Simulation summary

orthorhombic Y3Ru (100) surface in Pnma, 10.8-Å-thick slab
functional: DFT-PBEsol
specific surface energy: 1.17 J/m2

TaSe2, neutral Vac_{Ta} center in a sheet, 36-atom host supercell
functional: DFT-r2SCAN
N(E) within ~0.4 eV of EF: 0.405 states/eV per atom

monoclinic MgZn5O6 in C2
functional: DFT-PBEsol
formation energy per atom: -1.69 eV per atom

orthorhombic HfTi2Ta3N6 in Pmm2
functional: DFT-PBE
N(E) within ~0.4 eV of EF: 0.419 states/eV per atom